AgCs2Cl4 (#139) by vdW-DF3-opt2 => net moment 0.00 μB/atom
SrGeF6 (#166) by r²SCAN => net moment 0.00 μB/atom
FeH (#216) by r²SCAN => net moment 1.31 μB/atom; vs measured: FeH (ε' (double hcp), P63/mmc): saturation moment per atom 1.1 μB (0 K, approximate, x about 1)
In2CdNi2 (#164) by r²SCAN => net moment 0.00 μB/atom
BeOs3Y2 (#194) by r²SCAN => net moment 0.00 μB/atom
Nb2BeB2 (P4/mbm) by r²SCAN => net moment 0.00 μB/atom
Al2Gd2SrO7 (#139) by r²SCAN => net moment 0.00 μB/atom
GeBr2 (#164) by r²SCAN+rVV10 => net moment 0.00 μB/atom
Te3SeO8 (#4) by r²SCAN+rVV10 => net moment 0.00 μB/atom
NbCaNaS4 (#62) by r²SCAN+rVV10 => net moment 0.00 μB/atom
AlBS3 (#9) by r²SCAN => net moment 0.00 μB/atom
NbBa3N3 (#176) by GGA-PBEsol => net moment 0.00 μB/atom
RbIn4 (I4/mmm) by r²SCAN+rVV10 => net moment 0.00 μB/atom
Sn3Zr5 (#193) by r²SCAN+rVV10 => net moment 0.00 μB/atom
RbAuSe (Pmma) by r²SCAN+rVV10 => net moment 0.00 μB/atom
Sr2HgUO6 (C2/m) by r²SCAN => net moment 0.00 μB/atom
CrHgO4 (#31) by r²SCAN+rVV10 => net moment 0.00 μB/atom
Li8Ca3MgF16 (P4/nmm) by r²SCAN => net moment 0.00 μB/atom
SnS2 (#163) by r²SCAN+rVV10 => net moment 0.00 μB/atom
SiBPF10 (#8) by r²SCAN+rVV10 => net moment 0.00 μB/atom
AlK2HTe2 (#72) by r²SCAN+rVV10 => net moment 0.00 μB/atom
TaCeBaKO6 (#216) by r²SCAN+rVV10 => net moment 0.00 μB/atom
Pb2BaS3 (#59) by r²SCAN+rVV10 => net moment 0.00 μB/atom
Tc3MoZr2 (#194) by GGA-PBE => net moment 0.00 μB/atom
r-BN (#160) by optB86b-vdW => net moment 0.00 μB/atom
cristobalite-type BPO4 (I-4) by r²SCAN+rVV10 => net moment 0.00 μB/atom
LuTeI (#156) by r²SCAN+rVV10 => net moment 0.00 μB/atom
RbC2O2 (#123) by r²SCAN+rVV10 => net moment 0.00 μB/atom
RhTc2Si2 (#139) by GGA-PBEsol => net moment 0.00 μB/atom
PdCsH3 (#194) by r²SCAN => net moment 0.00 μB/atom
AuSbO3 (C2/m) by r²SCAN+rVV10 => net moment 0.00 μB/atom
Ga2MgGe2O8 (#2) by r²SCAN => net moment 0.00 μB/atom